We ran r2SCAN molecular dynamics on the recoil ejection of SiF2 from the surface of initially bare α-quartz SiO2(0001), closed by siloxane bridges, then modified (added HF: 4.9 per nm²) (kick along the outward normal to the group SiF2 as a whole, which has 2 Si-O bonds to the surface and whose Si lies 1.34 Å below the highest atom, 1.44 nm² cell at 0 K, one trajectory after a recoil of 17.77 eV, the departing fragment being the kicked atoms with any ligands that hung on them, less any that have broken away) (remark: may be off, as the trajectory didn't conserve energy well) and found that its m_sph of the departing fragment at t = 214.95 fs is 0.00 μ_B, its m_sph of the departing fragment at t = 267.45 fs is 0.00 μ_B and its m_sph of the departing fragment at t = 325.45 fs is 0.00 μ_B.

When Alᵢ in BN (boron nitride) (F4̄3m) (charge +1, no free-carrier scattering) is calculated with HSE06 (partly with r2SCAN force constants) + T-matrix and Boltzmann transport (remark: the same calculation in r2SCAN missed its lab check on dopants that give free carriers; the defect's scattering is probably a little low; from a small supercell, whose images affect the defect strongly), the lattice thermal conductivity at 300 K for a defect concentration of 1 × 10¹⁷ cm⁻³ is 898 W m⁻¹ K⁻¹, the κph (T = 300 K, n_def = 1 × 10¹⁸ cm⁻³) is 840 W m⁻¹ K⁻¹, the lattice thermal conductivity (LTC) with 1 × 10^19 defects/cm^3 at T = 300 K is 585 W m⁻¹ K⁻¹ and the κL at 300 K with 1 × 10²⁰ defects/cm³ is 237 W m⁻¹ K⁻¹.

We ran rev-vdW-DF2//r2SCAN+rVV10 on the reaction Si-N-H* + WF6 → Si-N-WF5* + HF (next cycle's ligand exchange; following N-H* + SiCl4 → N-SiCl3* + HCl and then N-SiCl3* + NH3 → N-SiCl2(NH2)* + HCl and then N-SiCl2(NH2)* + NH3 → N-SiCl(NH2)2* + HCl and then N-SiCl(NH2)2* + NH3 → N-Si(NH2)3* + HCl; the grafted Si is bonded to one NH of the surface) on β-Si₃N₄(0001) functionalized with 6.0 NH₂ and 6.0 NH per square nanometer (1.50 nm² cell) (remark: r2SCAN+rVV10 missed its lab check on barriers) and found that its intrinsic activation energy (adsorbed state to transition state) is 1.02 eV, its transition-state energy relative to the separated reactants is 0.13 eV, its reverse activation barrier Ea,r with respect to the adsorbed products is 0.51 eV and its overall activation energy (maximum energy increase from any state to any later state, including desorption) is 1.02 eV.

When a surface Cu atom (bonded to 9 Cu, and to Al of the adsorbate; level with the adsorbate-free surface's top heavy atom; one of 3 alike) beside intact adsorbed Al2Cl6 on adsorbate-free Cu (111) facet (coverage 1.14 per nm²) is calculated with PBEsol ΔSCF on r2SCAN+rVV10 geometries (remark: its lab check passed, but had no case like this; partly dissociated, with a bond stretched by over 18%; at best metastable, as a reacted form is lower), the BE(Cu 2p3/2) relative to the Fermi edge with single-line experimental calibration is 932.79 eV and the Cu 2p3/2 chemical shift referenced to the substrate's own Cu 2p3/2 line is -0.02 eV.